Computed values

EtOH adsorbed on GaN(0001), with H on three in four of the top Ga atoms, coverage 0.95 per nm², intact | r2SCAN+rVV10 (remark: the slab has an unscreened polarization field) | shortest O(adsorbate)-Ga(surface) bond length: 1.99 angstrom | largest Δr(C–O) upon adsorption: 0.036 angstrom | largest Δr(O–H) upon adsorption: 0.019 angstrom | largest Δr(C–H) upon adsorption: -0.010 angstrom